compound  space group  case  functional  remark  result
2H-tungsten disulphide  -  C_S-C_S associate, 2H polytype, at the measured lattice, charge 0, D3h symmetry, local vibrational mode: the 5th highest of 5, mostly of atoms other than the defect's C and C, in a phonon gap  DFT (r2SCAN)  its lab check passed, but had no case like this  harmonic vibrational frequency shift on substituting ¹³C for both ¹²C atoms of the defect -0.3 1/cm
alpha-gallium(III) nitride  -  Si_Ga-Zn_Ga associate, charge 0, C1 symmetry, local vibrational mode: the 4th highest of 8, mainly a stretch of N-Si  DFT (r2SCAN)  may lie within the host's longitudinal optical band  ²⁸Si→³⁰Si isotope shift of the harmonic frequency for the defect's Si atom -4.4 1/cm
ZB indium(III) phosphide  -  Si_In-V_P associate, charge 0, Cs symmetry, local vibrational mode: the 3rd highest of 6  DFT (r2SCAN)  may lie within the host's longitudinal optical band  ²⁸Si→³⁰Si isotope shift of the harmonic frequency for the defect's Si atom -2.2 1/cm
cuprite (dicopper oxide)  -  point defect Hᵢ, charge +1, Cs symmetry, local vibrational mode: the 2nd highest of 6 found about its light atoms, a bend or wag of H across its bond to O  DFT (r2SCAN)  the structure may be metastable in r2SCAN  Δω_harm (¹⁶O → ¹⁸O at an O site 0.98 Å from the defect H) -3.0 1/cm
w-aluminum nitride  -  B_Al-Nᵢ associate, charge +1, Cs symmetry, local vibrational mode: the highest of 2, mainly a stretch of N-N  DFT (r2SCAN)  the ground state's spin is unsure  Δω_harm (¹⁴N → ¹⁵N at the defect N) -25.0 1/cm; Δω_harm (¹⁴N → ¹⁵N, one N at 1.28 Å from the defect N) -23.8 1/cm
CuAu-I ordered InGaAs2  P-4m2  vacancy of Ga next to interstitial H, In and Ga in alternate (001) planes (the real alloy is mostly random), charge -2, Cs symmetry, local vibrational mode: the 3rd highest of 3, a bend or wag of H across its bond to As  DFT (r2SCAN)  less sure, as it changed much with one k-point  H→D isotope shift of the defect's harmonic vibrational frequency -140.1 1/cm; harmonic frequency ratio r = ω(H)/ω(D) for deuterium substitution of the defect's hydrogen 1.389